DFT results

crystal	space group	system	theory	result
orthorhombic WReS4 (tungsten rhenium sulfide)	Pmmn, no. 59	atomically thin sheet, 3-layer stack	r2SCAN+rVV10	density of states within about 0.2 eV of the Fermi level 0.452 states/eV per atom
tetragonal Ti-Ir-Al compound TiIrAl2	I-4m2, no. 119	-	MS-B86bl	density of states within about 0.2 eV of the Fermi level 0.448 states/eV per atom; mean Fermi velocity 4.554 10⁵ m/s